1. tetragonal TiSrO$_3$ in No. 140, Tc incorporated on the Ti sublattice (Tc$_{Ti}$), charge +2, spin 1/2, about C1 symmetry, nucleus: Tc with 6 O at 1.82 to 1.98 Å, part of the defect and with the most spin: PBEsol on HSE06 geometries (remark: transition-metal guests' couplings missed their lab check; some of the distortion may be the host's own; the orbital term is left out, and may be large) ⁹⁹Tc dipolar hyperfine constant b (A∥ = a + 2b) -113 MHz